Computed values

Crystal	System	Method	Remark	Result
a-InGaZnO (In:Ga:Zn = 3:2:1)	O atom (bonded to 2 In, 1 Ga and 1 Zn; 2.73 Å from the defect) at interstitial H (charge +1; as a hydroxyl; nearest metals In at 2.5 Å, Zn at 2.5 Å, Zn at 2.8 Å, In at 2.9 Å and In at 3.0 Å)	HSE06 on r2SCAN geometries	such values missed their lab check; a learned potential made the glass	¹⁷O QCC (C_Q) 2.71 MHz
unsupported 8-cation-layer ZrO2 (101) slab cleaved from the monoclinic P21/c phase	3 H2O(ads) per side per cell, cell area 42 Å²	r2SCAN on r2SCAN+rVV10 geometries	not checked against measurements; sensitive to the arrangement of H	absolute value of the vacuum-level discontinuity across the film 0.01 eV
a-InGaZnO (In:Ga:Zn = 2:3:1)	O atom (bonded to 1 In, 1 Ga and 1 Zn; 2.77 Å from the defect) at an O vacancy holding two H (charge 0; as two H on metals; the missing O was bonded to 1 In and 2 Ga; nearest metals Ga at 2.0 Å, In at 2.1 Å, Ga at 2.5 Å, In at 3.0 Å and Ga at 3.4 Å)	DFT-r2SCAN	not checked against measurements; a learned potential made the glass; with the core hole its sign may differ	initial-state O 1s core-level binding energy shift relative to the O average in the defect-free film -0.48 eV; initial-state ΔBE(O 1s) vs. the same atom without the defect -0.23 eV
unsupported 6-cation-layer HfO2 (111) slab cleaved from the monoclinic P21/c phase	bare, 1 Al_Hf + 1 H_i per 49 Å² cell, dopants in the surface cation layer	LDA on r2SCAN+rVV10 geometries	the same calculation in r2SCAN+rVV10 missed its lab check	ΔE_seg vs. mid-slab site (< 0 if segregation is favored) -1.005 eV per Al
an O vacancy with added N near the interface of amorphous SiO2 on amorphous InGaZnO4	6.3 Å into the amorphous InGaZnO4 from interface 2	DFT-HSE06	one site in one model; an unsure charge correction; a lower structure may be missing; not checked against measurements	detachment energy of nitrogen as a free atom when the Fermi level lies at the conduction band edge of amorphous InGaZnO4 3.34 eV
bare AlN(10-10)	surface Al atom (bonded to 3 N, and to Cl of the adsorbate; level with the adsorbate-free surface's top heavy atom; Al-N 1.84 to 1.95 Å, Al-adsorbate Cl 2.20 Å; one of 2 alike) beside intact adsorbed TaCl5, coverage 1.08 per nm²	HSE06 ΔSCF on r2SCAN+rVV10 geometries	its lab check passed, but had no case like this; partly dissociated, with a bond stretched by over 18%; at best metastable, as a reacted form is lower	Al 2p3/2 binding energy shift relative to the substrate peak 1.20 eV
Na-doped ZnO in the planar-constrained layered hexagonal phase (8.33% cation substitution, compensating vacancies at 4.17% of O sites)	fully relaxed Zn44Na4O46 supercell, one special quasi-random structure	DFT (LDA)	the same calculation in HSE06 missed its lab check	theoretical band gap (counting any defect levels) 0.65 eV
a-LaAlO3	reaction La-O + H2 → La-H + H-O of one molecule with one La-O bond, lowest value found among bonds of this type	PBE0-D3(BJ) on r2SCAN+rVV10 geometries	the same calculation in r2SCAN+rVV10 missed its lab check on reaction energies; a learned potential made the glass; the search is unsure in glasses with a metal; the attacked bond doesn't fully break	reaction energy ΔE referenced to the isolated molecule and the bare glass, negative if favorable -0.43 eV
heavily vanadium-doped 3C-SiC (F-43m, doping concentration 1.5×10²¹ cm⁻³, 3.12% Si-site substitution)	neutral dopant in a -42m configuration, repeated periodically, cell clamped at the dopant-free r2SCAN lattice, SO coupling ignored	DFT-r2SCAN	not checked against measurements; another form is close in energy, and other methods may prefer it; other states lie between the host-like edges	theoretical dopant-induced band-gap change ΔE_g between host-derived band edges 0.110 eV
hydroxylated α-cristobalite SiO2(101) (single silanols, 4.9 OH/nm²)	band of the symmetric In-C stretch of CH3 bonded to In (one mode per cell) at the reacting site after the step O-SiMe3* + InMe3 → O-InMe2* + SiMe4 (earlier: SiMe3(NMe2) binds at O-H and loses NMe2 as HNMe2), cell area 1.6 nm²	DFT-PBEsol	not checked against measurements; another conformer than in r2SCAN+rVV10; the product may have lower forms; less sure, as it couples to atoms that were held; rough, from few k-points	infrared intensity per cell, sum of the two in-plane polarizations 0.1 km/mol
one Se atom on free-standing graphene with a divacancy whose 4 rim atoms are replaced by N	-	RPBE-D3(0) on r2SCAN+rVV10 geometries	r2SCAN+rVV10 missed the one such barrier measured; the top is no saddle, but the path's highest minimum; only between two bound sites, not for getting free; partly strain, at r2SCAN+rVV10's lattice constant	ΔE‡ for passage through the sheet (from the landing site) 0.00 eV
indium gallium oxide (amorphous, 1 In per 2 Ga)	O atom (bonded to 2 In and 2 Ga; 3.26 Å from the defect) at an O vacancy (charge 0; the missing O was bonded to 1 In and 2 Ga; nearest metals Ga at 1.5 Å, In at 1.9 Å, Ga at 2.4 Å, In at 3.2 Å and Ga at 3.6 Å)	LAK on r2SCAN geometries	such values missed their lab check; a learned potential made the glass	¹⁷O QCC (C_Q) 3.11 MHz